Compound	Space group	System	Method	Remark	Effective mass of electrons [m_e]
monoclinic Zn<sub>2</sub>GaAl<sub>3</sub>O<sub>8</sub>	Cm	(010) biaxial strain, ε = -1.5%	PBE+D4	-	0.33
tetragonal NaLaTi<sub>2</sub>O<sub>6</sub>	I-42m	-	DFT (r2SCAN)	doubtful	0.84
Pb2ZrHfO6	P4mm	-	DFT (PBE)	-	0.33
monoclinic SnZnO<sub>2</sub>	Pm	-	DFT (PBE)	-	0.44
cristobalite-type BPO<sub>4</sub>	I-4	-	DFT (PBE)	-	0.58
monoclinic SiGeN<sub>2</sub>O	P2<sub>1</sub>	-	DFT (PBEsol)	-	0.42
cubic GeBr<sub>4</sub>	P-43m	(001) biaxial strain, ε = +1.5%	r²SCAN+D3(BJ)	doubtful	0.58
trigonal K<sub>3</sub>NaTe<sub>2</sub>O<sub>6</sub>	P-3	-3.6% (0001) biaxial strain, out-of-plane dimension fixed	PBE+D3(BJ)	-	1.16
rhombohedral ScInGa<sub>2</sub>O<sub>6</sub>	R3	shear strain of +3% between the [1-100] and [11-20] directions	DFT (PBE)	-	0.29
rhombohedral Ga<sub>4</sub>Cl<sub>7</sub>	R-3m	external pressure of 2 GPa	rev-vdW-DF2	-	0.60
trigonal CdZnTe<sub>2</sub>	P3m1	-	PBEsol+D3	-	0.08
Li3In2CoO6	C2/m	-	LAK	doubtful	2.00
CdMnCl<sub>4</sub>	-	nanosheet, uniaxial ΔL/L<sub>0</sub> = +2% along the in-plane direction orthogonal to a shortest lattice vector	DFT (PBEsol)	-	0.94
hexagonal SiSb<sub>2</sub>O<sub>7</sub>	P6<sub>3</sub>/m	-	DFT (PBE)	-	0.44
monoclinic Zn<sub>6</sub>GaAl<sub>3</sub>O<sub>12</sub>	Cm	+2% (001) biaxial strain, out-of-plane dimension fixed	DFT (PBEsol)	-	0.23
BeZn3S4	P3m1	+1% biaxial strain in the (11-20) plane	DFT (PBEsol)	-	0.21
rock-salt RbH	-	(001) biaxial strain, ε = -2%	DFT (PBEsol)	-	0.45
GeSi4	R3m	+1.5% biaxial strain in the (0001) plane, other dimensions held	DFT (PBEsol)	-	0.27
monoclinic MgZnSi<sub>2</sub>O<sub>6</sub>	C2/c	shear strain of +1.5% between the [100] and [010] directions	DFT (PBE)	-	0.47
K2Zn6O7	P42/mnm	+1.5% biaxial strain in the (100) plane	DFT (r2SCAN)	-	0.26
PI3	R-3	at 8 GPa	r²SCAN+D3(BJ)	-	0.30
orthorhombic Y<sub>2</sub>ScInN<sub>4</sub>	Cmme	-	DFT (r2SCAN)	-	0.33
Ba2SrTi3O9	Amm2	-	PBEsol+U	-	0.73
rhombohedral InAlO<sub>3</sub>	R32	-	DFT-LDA	-	0.26
tetragonal Pb<sub>2</sub>ZrTiO<sub>6</sub>	P4mm	(110) biaxial strain, ε = -1.2%	DFT (PBEsol)	doubtful	0.76
hexagonal Mg<sub>3</sub>SSe<sub>2</sub>	P-6m2	-	DFT (PBE)	-	0.43
tetragonal Ba<sub>2</sub>PbSnO<sub>6</sub>	I4/m	external pressure of 6 GPa	AM05	-	0.30
trigonal Zn<sub>3</sub>S<sub>2</sub>Se	P3m1	(11-20) biaxial strain, ε = +2.4%	DFT-LDA	-	0.11
CsBiF6	R-3	-	PBE+D3(BJ)	-	1.02
monoclinic W<sub>2</sub>Mo<sub>2</sub>S<sub>5</sub>Te<sub>3</sub>	Cm	(010) biaxial strain, ε = +0.75%	PBE+D3(BJ)	doubtful	0.66
rhombohedral LiInNCl	R3m	-	PBE+D3(BJ)	-	0.18
HfZr2O6	P-3m1	-	GLLB-SC	doubtful	1.20